Calculated properties

Compound, Case, Functional, Remark, Excess energy over the mean of the next higher and next lower charge states (positive means never the ground state) [eV]
amorphous In-Zn-O with In:Zn = 2:1, "O vacancy with one H 3.1 Å away (charge 0; as H on metal; the missing O was bonded to 3 In and 1 Zn; the metals nearest to the vacant site are In at 1.8 Å, In at 2.2 Å, In at 2.2 Å, In at 3.4 Å and In at 3.5 Å)", DFT-HSE06, not checked against measurements; a learned potential made the glass; the structure isn't a minimum in HSE06, 1.90